Computed values

- silicon- and carbon-doped cubic rocksalt AlN (8.33% of cation sites and 8.33% of anion sites, respectively), cell and ions relaxed to zero stress, single Al44Si4C4N44 SQS cell: r2SCAN+rVV10 volume per cation site 16.46 Å³
- ZrO2:La (Pca2₁, 6.25% cation-site substitution, 1.56% of O sites vacant for charge balance), (111) epitaxial film, biaxial strain of -3%, alloy modelled by one Zr30La2O63 SQS, spatially uniform switching by oxygen transit through the metal planes, via Pbcm: r2SCAN+rVV10 transition-state volume per cation 32.98 Å³, calculated Eg (at the transition state) 3.62 eV
- wurtzite AlN alloyed with Mg and Hf at 16.7% and 16.7% of the cation sites, respectively, (0001) film with εxx = εyy = -1% in the film plane, one Al32Mg8Hf8N48 SQS supercell, all dipoles reversed together via the layered hexagonal structure: r2SCAN+rVV10 transition-state volume per cation 20.29 Å³, ratio of lattice constants c/a at the transition state 1.425, calculated Eg (at the transition state) 1.24 eV
- Hf0.5Zr0.5O2:Ba (Pca2₁, 3.12% cation-site substitution, 1.56% of O sites vacant for charge balance), film constrained in plane to the (001) net of the polar phase, biaxially strained by -3%, own lowest-energy orientation, alloy modeled by one Zr16Hf15BaO63 SQS: r2SCAN+rVV10 volume per cation site 33.30 Å³, σin-plane, mean (+ tensile, − compressive) -4.6 GPa
- ZrO2:Ga (Pca2₁, 6.25% cation-site substitution, 1.56% of O sites vacant for charge balance), (001) epitaxial film, biaxial strain of +3%, alloy modelled by one Zr30Ga2O63 SQS, spatially uniform switching by oxygen transit through the metal planes, via Pbcm: r2SCAN+rVV10 (remark: the polar phase is strongly distorted) transition-state volume per cation 34.01 Å³, calculated Eg (at the transition state) 3.37 eV
- wurtzite AlN with Zn on 8.33% of the cation sites and Ti on 8.33% of the cation sites, (0001) film at +2% biaxial strain, one quasi-random Al40Zn4Ti4N48 cell, lowest unconstrained path found for polarization reversal in 48 formula units: r2SCAN+rVV10 transition-state volume per cation 21.98 Å³, ratio of lattice constants c/a at the transition state 1.549, calculated Eg (at the transition state) 1.85 eV
- planar-constrained hexagonal h-AlN with 8.33% of the cations replaced by Y, epitaxial constraint: wurtzite-phase (0001), biaxial strain +2%, single quasirandom configuration, Al44Y4N48: r2SCAN+rVV10 volume per cation site 19.90 Å³, ratio of the c to the a lattice parameter 1.365, σin-plane, mean (+ tensile, − compressive) -17.7 GPa
- La/V co-doped tetragonal ZrO2 (P42/nmc) with 9.38% La and 9.38% V on the cation sites, cell and ions relaxed to zero stress, single Zr26La3V3O64 SQS cell: r2SCAN+rVV10 (remark: the tetragonal cell is distorted, and is tetragonal only on average) volume per cation site 34.67 Å³
- HfO2:Mg (Pca2₁, 6.25% cation-site substitution, 3.12% of O sites vacant for charge balance), -2% biaxially strained (001) film, disorder represented by a single Hf30Mg2O62 SQS, concerted polarization flip, polar and spacer layers exchanging roles: r2SCAN+rVV10 transition-state volume per cation 32.09 Å³, calculated Eg (at the transition state) 4.51 eV
- wz-ZnO with a cation-site Ca concentration of 8.33%, (0001) film, +2% biaxial strain, one Zn44Ca4O48 SQS, lowest-barrier unconstrained switching path found, 48 f.u.: r2SCAN+rVV10 transition-state volume per cation 24.64 Å³, ratio of lattice constants c/a at the transition state 1.532, calculated Eg (at the transition state) 1.48 eV
- polar Pca2₁ phase of ZrO2 with 6.25 cat.% Mg and 12.5 cat.% Ta, 0 GPa, one Zr26Ta4Mg2O64 quasirandom supercell, lowest of the unconstrained ferroelectric switching paths found, 32 formula units: r2SCAN+rVV10 transition-state volume per cation 33.36 Å³, calculated Eg (at the transition state) 4.07 eV
- HfO2:Ba (Pca2₁, 6.25% cation-site substitution, 3.12% of O sites vacant for charge balance), (001) film, -2% biaxial strain, one Hf30Ba2O62 SQS, lowest-barrier unconstrained switching path found, 32 f.u.: r2SCAN+rVV10 transition-state volume per cation 32.85 Å³, calculated Eg (at the transition state) 4.31 eV
- cubic zinc-blende ZnS with 8.33% of the cations substituted by Cd, cell and ions relaxed to zero stress, single Zn44Cd4S48 SQS cell: r2SCAN+rVV10 volume per cation site 39.53 Å³
- ZrO2:Er (Pca2₁, 6.25% cation-site substitution, 1.56% of O sites vacant for charge balance), biaxially strained (-2%) (001) film, single Zr30Er2O63 SQS, coherent polarization reversal through the tetragonal structure: r2SCAN+rVV10 (remark: 4f levels left out) transition-state volume per cation 33.29 Å³, calculated Eg (at the transition state) 4.08 eV
- zirconium-doped, cation-deficient Al0.75Sc0.25N, hexagonal BN-like polymorph with planarity enforced, 6.25% dopant and 2.08% compensating vacancies on cation sites, epitaxial constraint: wurtzite-phase (0001), biaxial strain +2%, single quasirandom configuration, Al32Sc12Zr3N48: r2SCAN+rVV10 volume per cation site 21.32 Å³, ratio of the c to the a lattice parameter 1.320, σin-plane, mean (+ tensile, − compressive) -10.6 GPa
- monoclinic (P21/c) HfO2 with Lu on 6.25% of the cation sites and compensating vacancies on 1.56% of the O sites, clamped to the polar phase's (001) plane at +2% biaxial strain, in its own lowest orientation, one quasi-random Hf30Lu2O63 cell: r2SCAN+rVV10 volume per cation site 34.65 Å³, σin-plane, mean (+ tensile, − compressive) -0.1 GPa
- (Sr, Zr) co-doped layered hexagonal GaN with 4.17% Sr and 4.17% Zr on the cation sites, layers held flat, cell and ions relaxed to zero stress, single Ga44Sr2Zr2N48 SQS cell: r2SCAN+rVV10 volume per cation site 23.09 Å³, ratio of the c to the a lattice parameter 1.406
- antipolar o-HfO2 (Pbca) with Ti substituted at 6.25% of the cation sites, film constrained in plane to the (001) net of the polar phase, biaxially strained by 0%, own lowest-energy orientation, alloy modeled by one Hf30Ti2O64 SQS: r2SCAN+rVV10 volume per cation site 32.47 Å³, σin-plane, mean (+ tensile, − compressive) -0.7 GPa
- tetragonal ZrO2:Sn (P42/nmc, Sn at 6.25% of cations), film constrained in plane to the (001) net of the polar phase, biaxially strained by 0%, own lowest-energy orientation, alloy modeled by one Zr30Sn2O64 SQS: r2SCAN+rVV10 volume per cation site 33.90 Å³, σin-plane, mean (+ tensile, − compressive) 0.5 GPa
- polar orthorhombic (Pca21) Hf0.5Zr0.5O2 with Sr on 6.25% of the cation sites and compensating vacancies on 3.12% of the O sites, clamped to the polar phase's (111) plane at 0% biaxial strain, in its own lowest orientation, one quasi-random Hf15Zr15Sr2O62 cell: r2SCAN+rVV10 volume per cation site 34.01 Å³, σin-plane, mean (+ tensile, − compressive) 0.0 GPa
- polar Pca2₁ phase of Hf0.5Zr0.5O2 with 3.12 cat.% Ga and 3.12 cat.% P, cell and ions relaxed to zero stress, single Hf15Zr15GaPO64 SQS cell: r2SCAN+rVV10 volume per cation site 33.56 Å³, avg. polar displacement of anions vs. ideal fluorite lattice sites 0.242 Å
- monoclinic (P21/c) ZrO2 with Al on 12.5% of the cation sites and compensating vacancies on 3.12% of the O sites, clamped to the polar phase's (001) plane at +2% biaxial strain, in its own lowest orientation, one quasi-random Zr28Al4O62 cell: r2SCAN+rVV10 volume per cation site 34.52 Å³, σin-plane, mean (+ tensile, − compressive) 1.4 GPa
- ZrO2:Nd (Pca2₁, 6.25% cation-site substitution, 1.56% of O sites vacant for charge balance), -2% biaxially strained (111) film, disorder represented by a single Zr30Nd2O63 SQS, concerted polarization flip, polar and spacer layers exchanging roles: r2SCAN+rVV10 (remark: 4f levels left out) transition-state volume per cation 33.94 Å³, calculated Eg (at the transition state) 3.87 eV
- polar orthorhombic (Pca21) ZrO2 with Zn on 3.12% of the cation sites and W on 3.12% of the cation sites, stress-free, one quasi-random Zr30ZnWO64 cell, uniform polarization reversal with the polar and spacer layers swapping roles: r2SCAN+rVV10 (remark: the band's highest image may be no saddle; another path to the same state is lower) transition-state volume per cation 36.72 Å³, calculated Eg (at the transition state) 3.28 eV